Calculated properties

According to r²SCAN+rVV10, amorphous Ti91Si9 oxide (remark: a learned potential made the glass) has a ρ of 3.77 g/cm^3.
According to r²SCAN+rVV10, a-Al-Si-O-N (cation ratio Al:Si = 76:24, N/(N+O) = 0.23) (remark: a learned potential made the glass) has a ρ of 3.003 g/cm^3, an elastic modulus (E) of 156.653 GPa, an average number of nearest neighbors per cation of 4.317, a mean nearest-neighbour bond distance of 1.797 Å and a ΔE_form of -2.655 eV/atom.
According to r²SCAN+rVV10, amorphous Y50Ti26Al24 oxide (remark: a learned potential made the glass) has a ρ of 4.505 g/cm^3, an elastic modulus (E) of 119.928 GPa, an average number of nearest neighbors per cation of 5.860, a mean nearest-neighbour bond distance of 2.120 Å and a ΔE_form of -3.600 eV/atom.
At the r²SCAN+rVV10 level, amorphous zirconium lutetium oxide (Lu/(Zr+Lu) = 0.07) (remark: a learned potential made the glass) shows a ρ of 5.843 g/cm^3, an elastic modulus (E) of 132.648 GPa, an average number of nearest neighbors per cation of 6.589, a mean nearest-neighbour bond distance of 2.145 Å and a ΔE_form of -3.665 eV/atom.
At the r²SCAN+rVV10 level, amorphous Si60Y40 oxide (remark: a learned potential made the glass) shows a ρ of 3.589 g/cm^3, an elastic modulus (E) of 80.892 GPa, an average number of nearest neighbors per cation of 4.967, a mean nearest-neighbour bond distance of 1.985 Å and a ΔE_form of -3.326 eV/atom.
At the a learned potential level, a-Ge–Si–Te (29 at.% Ge, 9 at.% Si and 62 at.% Te) shows a ρ of 5.018 g/cm^3, a number of atoms per unit volume of 29.426 atoms/nm³ and a mean coordination number (MCN) of 2.819.
At the r²SCAN+rVV10 level, amorphous Ge8S83Te9 (remark: a learned potential made the glass) shows a ρ of 2.64 g/cm^3.
According to r²SCAN+rVV10, amorphous Hf51Al30La19 oxide (remark: a learned potential made the glass) has a ρ of 7.272 g/cm^3, an elastic modulus (E) of 133.029 GPa, an average number of nearest neighbors per cation of 5.945, a mean nearest-neighbour bond distance of 2.132 Å and a ΔE_form of -3.615 eV/atom.